r²SCAN+rVV10 predicts that the band of the antisymmetric C-H stretch of CH3 bonded to N (the 3rd highest in wavenumber of 3 such; 3 modes per cell) at the reacting site after the step Hf(NMe2)4 → Hf(NMe2)3* + NMe2* on pristine Ir(111) (1.0 nm² per periodic cell) (remark: such values missed their lab check in r2SCAN+rVV10; the product may have lower forms) has an intensity-weighted average harmonic wavenumber of 2948 cm^-1, an anharmonic frequency (Morse estimate) of 2814 cm^-1 and a harmonic wavenumber with deuterium substituted for hydrogen of 2181 cm^-1.
r²SCAN+rVV10 predicts that the etch step (*NH)2(*O)SiF + HF(g) + HF(g) → (*NH)2SiF2 + *OH + HF(g) (HF breaking the Si-O back bond, with a second HF as the proton's relay) on amorphous Si2N2O with 1.7 NH2, 3.4 OH and 3.4 NH per nm² (at the Si that starts bonded to F at 1.59, O at 1.64, N at 1.69 and N at 1.71 Å, whose 1.64 Å bond breaks, 1.18 nm² cell) (remark: its edge-sharing tetrahedra may be unusually reactive; one patch of a glass that a learned potential made; one site of one small amorphous model; the surface is metastable, as it has a lower form) has a theoretical HOMO–LUMO gap of the thin slab after the step (including surface states, any gaseous product removed) of 4.44 eV.
r²SCAN gives Be on Al's site next to S on N's site in wurtzite AlN [P63mc] (in its lowest form at each charge) (remark: not checked against measurements) a lowest of the three principal elastic dipole components, charge +1, Fermi level pinned to the VBM (positive = lattice dilation) of 8.1 eV, an elastic dipole tensor, middle principal component, q = +1, E_F at VBM, positive if the defect expands the lattice of 10.8 eV and a largest principal value of the elastic dipole tensor in charge state +1 with the Fermi level at the VBM (positive for lattice expansion) of 17.6 eV.
r²SCAN+rVV10 predicts that the removal of one surface atom as GeH4(g) on Ge(110), each top Ge atom capped by one H, after adsorption of 4.4 H nm⁻² (1.36 nm² slab cell) (remark: not checked against measurements; a rebuilt layer, which a real surface needn't reach; an upper bound) has a removal energy at the easiest site found, with any ligands taken from the surface of 0.82 eV.